Crystal	System	Method	Remark	Segregation energy from its most stable site in bulk Ru (negative if bound) (most stable site) [eV]
C at the (11-22)[1-100] symmetric tilt grain boundary in hcp Ru	1.06 solute atoms per nm²	r2SCAN	this method missed its lab check	-0.87